{"formula": "alpha-quartz SiO2", "sg": "P3221", "case": "Hf on Si's site next to S on O's site, charge +1, spin 1/2, about C1 symmetry, nucleus: O with 2 Si at 1.62 Å, 3.25 Å from the atom with the most spin", "xc": "DD-PBE0 on HSE06 geometries", "isotropic ¹⁷O hyperfine coupling a [MHz]": -7.16, "axial ¹⁷O hyperfine coupling b (A∥ = a + 2b) [MHz]": -1.82, "quadrupole coupling eQVzz/h of ¹⁷O [MHz]": -5.48, "net spin on the atom (in its Voronoi cell) [electrons]": 0.015}
{"formula": "free-standing 2H-MoS2 monolayer with an adsorbed Re atom", "xc": "DFT-HSE06", "remark": "the same atoms are lower as another defect; such values missed their lab check", "transition level above valence band (0/-1) [eV]": 1.80, "transition level below conduction band (0/-1) [eV]": 0.42, "transition level relative to the vacuum level (0/-1) [eV]": -4.58}
{"formula": "H/Ge(111) at a coverage of one H on every top-layer Ge atom", "case": "etch step (*Ge)3GeH + F(g) → (*Ge)3Ge• + HF(g) (F• taking H), 1.25 nm² cell", "xc": "r²SCAN+rVV10", "zero-point correction to the reaction energy (from the separated reactants to the separated products) [eV]": 0.05}
{"formula": "Al(CH3)2BrCl* → Al(CH3)2Br* + Cl* on D0₂₃-ZrAl3(110), Al-terminated", "xc": "r²SCAN+rVV10//rev-vdW-DF2", "remark": "this method puts whole depositions too far uphill", "reaction energy (each species adsorbed separately) [eV]": -0.52}
{"formula": "cubic BN", "case": "C_N-Mg_B pair, charge -1, spin 1/2, about C3v symmetry, nucleus: C with 3 B at 1.54 Å and 1 Mg at 1.88 Å, part of the defect and with the most spin", "xc": "PBEsol on HSE06 geometries", "isotropic ¹³C hyperfine coupling a [MHz]": 55.8, "axial ¹³C hyperfine coupling b (A∥ = a + 2b) [MHz]": 64.9, "net spin on the atom (in its Voronoi cell) [electrons]": 0.582}
{"formula": "Si-Si scission by HF2⁻(aq) (Si model cluster: SiH(SiH3)2-SiH3)", "case": "4 further explicit waters, etchant at 1 mol/L, associative path", "xc": "ωB97M-V/SMD//B3LYP-D4", "remark": "this method missed its lab check", "Gibbs energy barrier at 25 °C (largest rise from the reactants or any minimum reached first) [kJ/mol]": 120.5, "log10 of the Eyring rate per bond in s⁻¹ (25 °C, 1 mol/L of etchant)": -8.3, "log10 of the second-order Eyring rate constant per bond in L mol⁻¹ s⁻¹ (25 °C, dilute limit)": -8.3}
{"formula": "Al3Hf", "sg": "I4/mmm, no. 139", "case": "freestanding (001) thin film (t = 2.88 nm), D022 structure, 13 atomic layers, both faces Al-terminated, 300 K, current along [110]", "xc": "DFT-r2SCAN", "remark": "not checked against measurements", "ballistic conductance per width [G₀/nm]": 14.4, "ballistic conductance per cross-sectional area [×10¹⁵ S/m²]": 0.388, "ratio to the bulk's ballistic conductance per area": 0.834, "ratio to the bulk's conductivity (at the same constant relaxation time)": 0.654}
{"formula": "near-interface O interstitial in the m-HfO2(001)/a-SiO2 stack", "case": "0.1 Å into the amorphous SiO2 from interface 2, bonded to 2 Si at charge 0, bonded to 2 Si at charge -2", "xc": "DFT-HSE06", "remark": "one site in one model; includes a wider rearrangement of the stack; the defect moves or rebonds away from this site; its depth differs with its charge; this method missed its lab check", "transition level above valence band of monoclinic HfO2 (0/-2) [eV]": 1.23, "transition level below conduction band of monoclinic HfO2 (0/-2) [eV]": 4.45, "transition level above valence band of amorphous SiO2 (0/-2) [eV]": 1.84, "transition level below conduction band of amorphous SiO2 (0/-2) [eV]": 5.63}
{"formula": "hydrogen interstitial defect in amorphous In-Ga-Zn oxide of metal composition In:Ga:Zn = 5:1:3", "case": "mean over samples", "xc": "HSE06 (relaxed in HSE06) + transition-state theory with r²SCAN prefactors", "remark": "a learned potential made the glass; the activation energy is too high, to judge by measurements", "log10 of the defect's diffusivity in cm²/s (at 100 °C, Fermi level at the conduction band minimum, with trapping at charge -1)": -19.0, "log10 of the defect's diffusivity in cm²/s (at 200 °C, Fermi level at the conduction band minimum, with trapping at charge -1)": -15.2, "log10 of the defect's diffusivity in cm²/s (at 300 °C, Fermi level at the conduction band minimum, with trapping at charge -1)": -12.8}
{"formula": "bare monoclinic HfO2(-111)", "case": "Si atom (in Cl2Si; bonded to 2 Cl, and to 2 O of the surface) of the adsorbed product of the step SiCl3* → SiCl2* + Cl* (earlier: Si2Cl6 dissociates at its bond to SiCl3; SiCl3 = trichlorosilyl), coverage 0.76 per nm²", "xc": "r²SCAN ΔSCF on r²SCAN+rVV10 geometries", "remark": "its lab check passed, but had no case like this; the product may have lower forms", "core-level Si 2p3/2 binding energy (from the vacuum level of the adsorbate-free surface, calibrated to one measured line) [eV]": 108.30}
{"formula": "gaseous AlOCl2", "case": "name: dichlorooxoaluminium", "xc": "binary-encounter-Bethe (BEB) theory on G0W0 levels//ωB97X-D3(BJ)", "remark": "not checked against measurements", "electron energy at the peak of the ionization cross section [eV]": 74}
{"formula": "(2×1) Si(100) with one fluorine atom chemisorbed on each atom of the surface dimers", "case": "etch step F(g) → F (on the site's own Si), with the surface's Si-Si parted (the first reaction of F• near the Si-Si dimer bond of (*Si)2(*SiF)SiF; biaxially strained by -2%), 1.14 nm² cell", "xc": "r²SCAN+rVV10", "remark": "the etchant has already bound at the start; the saddle may be that of another motion", "change in the cell's outward dipole (at the transition state, from the surface before the step) [e Å]": -0.03, "Hirshfeld charge of the reacting Si atom (at the transition state) [e]": 0.24, "Hirshfeld charge of the reacting F atom (at the transition state) [e]": -0.14}